Compound & Case & Theory & Remark & Result \\
\hline
O vacancy near the interface of nitrided SiO2 on 4H-SiC(11-20) & 2.6 Å deep in the a-SiO2 layer measured from interface 1, bonded to 2 Si & TASK & one site in one model; its rebonding leaves an atom further out short of a bond; not converged with the cell's size; a charge may be bound only by the small cell; the same calculation in HSE06 missed its lab check & defect effective U parameter centered on charge state +1 -2.75 eV \\
interstitial oxygen near the interfaces of SiO2 with the two polar faces of GaN & 5.1 Å into the GaN from interface 2, the N face, (000-1), of GaN against SiO2, bonded to 4 Ga at charge +2, bonded to 3 Ga at charge -2 & r2SCAN meta-GGA & one site in one model; includes a wider rearrangement of the stack; the defect moves or rebonds away from this site; the same calculation in HSE06 missed its lab check & defect effective U parameter centered on charge state +1 0.00 eV; defect effective U parameter centered on charge state 0 1.64 eV \\
nitrogen substituting for oxygen near the interface of amorphous Al2O3 on amorphous InGa3Zn2O8 & 1.8 Å deep in the a-Al2O3 layer measured from interface 1, bonded to 2 Al and 1 Ga & TASK & one site in one model; includes a wider rearrangement of the stack; not converged with the cell's size; the same calculation in HSE06 missed its lab check & defect effective U parameter centered on charge state +2 0.54 eV \\
molecular O2 trapped interstitially in an amorphous In/Ga/Zn oxide, In:Ga:Zn = 3:1:2 & sites beside voids, averaged & HSE06 hybrid DFT & a learned potential made the glass; not checked against measurements, and a related check on crystals missed & effective Hubbard correlation energy U of the defect 0.14 eV \\
interstitial oxygen in amorphous indium zinc oxide (In:Zn = 1:3) & at a site where it sits at charge 0 as a peroxide ion, one O bonded to Zn at 1.94, 2.08 and 2.15 Å, the other O to Zn at 1.99, 2.14 and 2.29 Å & HSE06 (relaxed in HSE06) & a learned potential made the glass; not checked against measurements, and a related check on crystals missed; one site in one model; includes a lasting rearrangement of the glass; a lower form of another sort isn't counted & effective Hubbard correlation energy U of the defect -1.42 eV \\
near-interface oxygen vacancy in the Al2O3/Ga-terminated GaAs(001) stack & 1.3 Å into the amorphous Al2O3 from interface 2, the lower cation-terminated (001) face of GaAs against Al2O3, at a site bonded to 2 Al + 1 Ga & HISS & one site in one model; not converged with the cell's size; a lower structure may be missing; the same calculation in HSE06 missed its lab check & defect effective U parameter centered on charge state +1 0.19 eV \\
interstitial oxygen in amorphous indium gallium oxide (In:Ga = 1:1) & site where the 0 charge state forms a peroxide anion, one O coordinated to three In at 2.26, 2.31 and 2.41 Å, the other to two In at 2.16 and 2.30 Å & DD-PBE0 & a learned potential made the glass; not checked against measurements, and a related check on crystals missed; a single hole may be bound too weakly; one site in one model; a lower form of another sort isn't counted & effective Hubbard correlation energy U of the defect -0.99 eV \\
interstitial O near the a-SiO2/a-InGaZnO4 interface & a-InGaZnO4, 4.7 Å from interface 1, neighbours 1 Ga + 1 In + 1 O at q = +2, 2 Ga + 2 In at q = -2 & TASK & one site in one model; includes a wider rearrangement of the stack; the defect moves or rebonds away from this site; not converged with the cell's size; the same calculation in HSE06 missed its lab check & defect effective U parameter centered on charge state -1 -0.87 eV \\
zinc substituting for aluminum near the interface of amorphous Al2O3 on amorphous InGaZnO4 & 0.9 Å deep in the a-Al2O3 layer measured from interface 1, bonded to 4 O & HSE06 hybrid DFT & one site in one model; includes a wider rearrangement of the stack; involves a charge at which the stack's own anions bond to each other; not converged with the cell's size; this method missed its lab check & defect effective U parameter centered on charge state 0 -0.39 eV \\
silicon vacancy close to the Si(001)/HfSiO4 interface & Si region, 1.8 Å from its upper (001) boundary with HfSiO4 (interface no. 1), 4 Si in the site's first coordination shell & HISS & one site in one model; a nearby site is lower; a lower state of another sort isn't counted; the defect moves or rebonds away from this site; includes a wider rearrangement of the stack; the same calculation in HSE06 missed its lab check & defect effective U parameter centered on charge state +1 0.89 eV \\
substitutional N on the O site near the interface of SiO2 on the polar faces of Al0.25Ga0.75N & interface 1, a-SiO2 on the metal face of Al0.25Ga0.75N(0001), 1.1 Å into the SiO2, Al/Si coordination 1/1 & TASK & one site in one model; the same calculation in HSE06 missed its lab check & defect effective U parameter centered on charge state +2 0.88 eV; defect effective U parameter centered on charge state +1 0.39 eV; defect effective U parameter centered on charge state 0 1.70 eV \\
an As vacancy near the interface of Al2O3 on cation-terminated In0.5Ga0.5As(001) & 2.0 Å into the In0.5Ga0.5As from interface 1, the upper cation-terminated (001) face of In0.5Ga0.5As against Al2O3, at a site bonded to 2 Ga + 2 In & HSE06 hybrid DFT & one site in one model; includes a wider rearrangement of the stack; this method missed its lab check & defect effective U parameter centered on charge state +2 -1.30 eV; defect effective U parameter centered on charge state +1 1.80 eV; defect effective U parameter centered on charge state 0 -0.16 eV; defect effective U parameter centered on charge state -1 1.38 eV \\
an interstitial O2 molecule in amorphous In-Ga-Zn oxide (In:Ga:Zn = 2:1:2) & at a site beside a void where it rests at charge 0 as a triplet O2 molecule, with O bonded to no metal, and O bonded to no metal & HSE06 (relaxed in HSE06) & a learned potential made the glass; not checked against measurements, and a related check on crystals missed; one site in one model; includes a lasting rearrangement of the glass & effective Hubbard correlation energy U of the defect -0.64 eV \\
interstitial Si near the interface of SiO2 on Si3N4 & 2.3 Å into the amorphous Si3N4 from interface 1, bonded to 2 N at charge +2, bonded to 1 N + 3 Si at charge -2 & HSE06 hybrid DFT & one site in one model; includes a wider rearrangement of the stack; the defect moves or rebonds away from this site; not converged with the cell's size; this method missed its lab check & defect effective U parameter centered on charge state -1 0.01 eV \\
a Ga vacancy near the interface of pseudomorphic Al0.25Ga0.75N on GaN(0001) & 4.2 Å into the Al0.25Ga0.75N from interface 1, the Ga face, (0001), of GaN against Al0.25Ga0.75N, at a site bonded to 4 N & TASK & one site in one model; the defect moves or rebonds away from this site; not converged with the cell's size; a broken-symmetry spin state; the same calculation in HSE06 missed its lab check & defect effective U parameter centered on charge state +2 -0.84 eV \\
V_Si near the interface of ZrO2 over SiO2 on Si(001) & Si region, 7.2 Å from its upper (001) boundary with SiO2 (interface no. 1), 4 Si in the site's first coordination shell & r2SCAN meta-GGA & one site in one model; a nearby site is lower; a lower state of another sort isn't counted; the same calculation in HSE06 missed its lab check & defect effective U parameter centered on charge state +1 0.38 eV \\
germanium vacancy near the interface of HfO2/SiO2 on Si0.75Ge0.25(001) coherently strained to Si & distance into Si0.75Ge0.25 from interface 4 of 4.5 Å, interface 4 being the lower (001) face of Si0.75Ge0.25 against SiO2, neighbours 1 Ge + 3 Si & r2SCAN meta-GGA & one site in one model; a nearby site is lower; a lower state of another sort isn't counted; not converged with the cell's size; the same calculation in HSE06 missed its lab check & defect effective U parameter centered on charge state 0 0.26 eV; defect effective U parameter centered on charge state -1 0.22 eV \\
interstitial O in amorphous In-Ga oxide (In:Ga = 2:1) & at a site where it rests at charge 0 as a peroxide ion, with O bonded to In at 2.18 Å, In at 2.23 Å, In at 2.26 Å, and O bonded to In at 2.17 Å, In at 2.43 Å, In at 2.56 Å & DD-PBE0 & a learned potential made the glass; not checked against measurements, and a related check on crystals missed; a single hole may be bound too weakly; one site in one model; a lower form of another sort isn't counted & effective Hubbard correlation energy U of the defect -1.38 eV \\
O vacancy near the interface of amorphous Al2O3 on the (001) surface of bixbyite In2O3 & 5.1 Å deep in the a-Al2O3 layer measured from interface 2, bonded to 3 Al & HISS & one site in one model; a nearby site is lower; a lower state of another sort isn't counted; the defect moves or rebonds away from this site; a lower structure may be missing; the same calculation in HSE06 missed its lab check & defect effective U parameter centered on charge state +1 -0.76 eV \\
Al vacancy near the pseudomorphic Al0.5Ga0.5N/GaN(0001) interface & 6.0 Å into Al0.5Ga0.5N from interface 2, the N-polarity (000-1) surface of GaN adjoining Al0.5Ga0.5N, 4 N first neighbours & r2SCAN meta-GGA & one site in one model; the defect moves or rebonds away from this site; a broken-symmetry spin state; the same calculation in HSE06 missed its lab check & defect effective U parameter centered on charge state +1 0.19 eV \\
V_O defect in the vicinity of the interface between a-Al2O3 and the (11-20) surface of ZnO & 3.8 Å deep in ZnO, measured from interface 1, 4-fold coordinated by Zn & TASK & one site in one model; the same calculation in HSE06 missed its lab check & defect effective U parameter centered on charge state +1 -0.88 eV \\
an interstitial O2 molecule in amorphous In-Ga oxide (In:Ga = 1:5) & at a site beside a void where it rests at charge 0 as a triplet O2 molecule, with O bonded to In at 2.55 Å, and O bonded to no metal & DD-PBE0 & a learned potential made the glass; not checked against measurements, and a related check on crystals missed; one site in one model; includes a lasting rearrangement of the glass & effective Hubbard correlation energy U of the defect 0.38 eV \\
interstitial-type H defect near the interface of an orthorhombic Hf0.5Zr0.5O2(100) layer on non-crystalline Al2O3 & site in a-Al2O3 at 3.6 Å from interface no. 1, bound to 1 O in the +1 state and to 2 Al in the -1 state & r2SCAN meta-GGA & one site in one model; includes a wider rearrangement of the stack; the same calculation in HSE06 missed its lab check & defect effective U parameter centered on charge state 0 -2.91 eV \\
a Si vacancy near the interface of SiO2 on Si(111) & 7.8 Å into the Si from interface 2, at a site bonded to 4 Si & HISS & one site in one model; a nearby site is lower; a lower state of another sort isn't counted; the same calculation in HSE06 missed its lab check & defect effective U parameter centered on charge state +1 0.21 eV; defect effective U parameter centered on charge state 0 0.71 eV; defect effective U parameter centered on charge state -1 0.36 eV \\